## hexagonal lanthana (#164), nearest-neighbor N(O)–N(O) pair, charge +2, at a 6-fold site of O and a 4-fold site of O, Cs symmetry, atom: one of the defect's two N, with 1 N and 4 La as neighbours
r2SCAN results
ω_E (stiffest axis, all other atoms clamped): 1047 1/cm
Einstein wavenumber along the intermediate principal axis (all other atoms fixed): 444 1/cm
lowest vibrational wavenumber from the single-atom partial Hessian (all other atoms frozen): 274 1/cm

## CuAu-type In0.5Ga0.5As, nearest-neighbor H(i)–H(i) pair, In and Ga in alternate (001) planes (the real alloy is mostly random), charge 0, Cs symmetry, atom: the other of the defect's two H, with 1 H as neighbours
r2SCAN results
ω_E (stiffest axis, all other atoms clamped): 2990 1/cm
Einstein wavenumber along the intermediate principal axis (all other atoms fixed): 442 1/cm
lowest vibrational wavenumber from the single-atom partial Hessian (all other atoms frozen): 430 1/cm

## α-germanium, nearest-neighbor O(i)–F(i) pair, at the measured lattice, charge +1, Cs symmetry, atom: the defect's O, with 2 Ge as neighbours
r2SCAN results
ω_E (stiffest axis, all other atoms clamped): 728 1/cm
Einstein wavenumber along the intermediate principal axis (all other atoms fixed): 462 1/cm
lowest vibrational wavenumber from the single-atom partial Hessian (all other atoms frozen): 165 1/cm

## zinc-blende cadmium telluride (#216), nearest-neighbor Na(Cd)–Cl(Te) pair, charge 0, C3v symmetry, atom: the defect's Cl, with 1 Na and 3 Cd as neighbours
r2SCAN results
remark: the cell may be too small
ω_E (stiffest axis, all other atoms clamped): 142 1/cm
Einstein wavenumber along the intermediate principal axis (all other atoms fixed): 107 1/cm
lowest vibrational wavenumber from the single-atom partial Hessian (all other atoms frozen): 103 1/cm

## ZrSiO4 (I41/amd), N on O's site next to P on Si's site, charge 0, Cs symmetry, atom: the defect's P, with 1 N and 3 O as neighbours
r2SCAN results
ω_E (stiffest axis, all other atoms clamped): 779 1/cm
Einstein wavenumber along the intermediate principal axis (all other atoms fixed): 681 1/cm
lowest vibrational wavenumber from the single-atom partial Hessian (all other atoms frozen): 635 1/cm

## ZB indium(III) phosphide, nearest-neighbor H(i)–Si(In) pair, charge 0, C3v symmetry, atom: the defect's H, with 1 Si as neighbours
r2SCAN results
ω_E (stiffest axis, all other atoms clamped): 1887 1/cm
Einstein wavenumber along the intermediate principal axis (all other atoms fixed): 891 1/cm
lowest vibrational wavenumber from the single-atom partial Hessian (all other atoms frozen): 891 1/cm

## cubic yttria (#206), nearest-neighbor N(O)–Al(Y) pair, charge 0, C1 symmetry, atom: the defect's Al, with 3 O and 1 N as neighbours
r2SCAN results
ω_E (stiffest axis, all other atoms clamped): 441 1/cm
Einstein wavenumber along the intermediate principal axis (all other atoms fixed): 415 1/cm
lowest vibrational wavenumber from the single-atom partial Hessian (all other atoms frozen): 387 1/cm

## C (Fd-3m), N on C's site next to a vacancy of C, charge +1, C3v symmetry, atom: the defect's N, with 3 C as neighbours
RPBE at r2SCAN's lattice results
ω_E (stiffest axis, all other atoms clamped): 899 1/cm

## beta-gallium(III) oxide (#12), Cl(O), charge +1, at a 3-fold site of O, Cs symmetry, atom: the defect's Cl, with 3 Ga and 2 O as neighbours
RPBE at r2SCAN's lattice results
ω_E (stiffest axis, all other atoms clamped): 335 1/cm

## h-boron nitride (#194), nearest-neighbor O(N)–N(B) pair, at the measured lattice, charge -1, Cs symmetry, atom: the defect's O, with 2 B as neighbours
RPBE results
ω_E (stiffest axis, all other atoms clamped): 912 1/cm

## 4H-silicon carbide, nearest-neighbor P(Si)–Mg(Si) pair, 4H polytype, charge 0, C1 symmetry, atom: the defect's P, with 4 C as neighbours
HSE06 at r2SCAN's lattice results
ω_E (stiffest axis, all other atoms clamped): 569 1/cm

## silicon-I, Mg(i), charge +1, Td symmetry, atom: the defect's Mg, with 10 Si as neighbours
RPBE at r2SCAN's lattice results
remark: may depend on the cell's size and k-points
ω_E (stiffest axis, all other atoms clamped): 315 1/cm

## zinc-blende gallium(III) arsenide (#216), nearest-neighbor Li(i)–Be(Ga) pair, charge 0, C3v symmetry, atom: the defect's Li, with 1 Be, 3 Ga and 6 As as neighbours
r2SCAN results
remark: may depend on the cell's size and k-points
ω_E (stiffest axis, all other atoms clamped): 331 1/cm
Einstein wavenumber along the intermediate principal axis (all other atoms fixed): 330 1/cm
lowest vibrational wavenumber from the single-atom partial Hessian (all other atoms frozen): 330 1/cm

## α-stannous oxide, nearest-neighbor H(i)–H(i) pair, charge 0, C4v symmetry, atom: the other of the defect's two H, with 1 H as neighbours
r2SCAN results
ω_E (stiffest axis, all other atoms clamped): 3010 1/cm
Einstein wavenumber along the intermediate principal axis (all other atoms fixed): 459 1/cm
lowest vibrational wavenumber from the single-atom partial Hessian (all other atoms frozen): 436 1/cm

## cubic scandia (#206), nearest-neighbor v(O)–Al(Sc) pair, charge +2, C1 symmetry, atom: the defect's Al, with 5 O as neighbours
RPBE at r2SCAN's lattice results
remark: the structure may be metastable in r2SCAN
ω_E (stiffest axis, all other atoms clamped): 453 1/cm

## Si2N2O (Cmc21), C on N's site next to P on Si's site, charge +1, C1 symmetry, atom: the defect's C, with 1 P and 2 Si as neighbours
r2SCAN results
ω_E (stiffest axis, all other atoms clamped): 950 1/cm
Einstein wavenumber along the intermediate principal axis (all other atoms fixed): 866 1/cm
lowest vibrational wavenumber from the single-atom partial Hessian (all other atoms frozen): 446 1/cm

## alpha-aluminum oxide (#167), nearest-neighbor Zr(Al)–C(O) pair, charge +1, C1 symmetry, atom: the defect's C, with 1 O, 3 Al and 1 Zr as neighbours
r2SCAN results
ω_E (stiffest axis, all other atoms clamped): 819 1/cm
Einstein wavenumber along the intermediate principal axis (all other atoms fixed): 726 1/cm
lowest vibrational wavenumber from the single-atom partial Hessian (all other atoms frozen): 567 1/cm

## HfSiO4 (hafnium orthosilicate) (#141), nearest-neighbor v(O)–F(O) pair, charge +3, C1 symmetry, atom: the defect's F, with 2 Hf and 2 O as neighbours
HSE06 at r2SCAN's lattice results
ω_E (stiffest axis, all other atoms clamped): 442 1/cm

## wurtzite gallium(III) nitride (#186), Na(Ga), charge -2, C3v symmetry, atom: the defect's Na, with 4 N as neighbours
r2SCAN results
ω_E (stiffest axis, all other atoms clamped): 330 1/cm
Einstein wavenumber along the intermediate principal axis (all other atoms fixed): 327 1/cm
lowest vibrational wavenumber from the single-atom partial Hessian (all other atoms frozen): 309 1/cm

## monoclinic zirconium dioxide, nearest-neighbor C(O)–Al(Zr) pair, charge +1, at a 3-fold site of O, C1 symmetry, atom: the defect's Al, with 4 O and 1 C as neighbours
r2SCAN results
ω_E (stiffest axis, all other atoms clamped): 536 1/cm
Einstein wavenumber along the intermediate principal axis (all other atoms fixed): 435 1/cm
lowest vibrational wavenumber from the single-atom partial Hessian (all other atoms frozen): 381 1/cm